Calculated properties

According to r2SCAN with semicore states, an In atom (bonded to 5 O at 2.05 to 2.19 Å) in amorphous In-Zn-O with In:Zn = 2:1 (defect-free, quenched sample 7) (remark: such values missed their lab check, which had only other elements; a learned potential made the glass; the sign means little, as η is near 1) has a ¹¹⁵In C_Q of 217 MHz.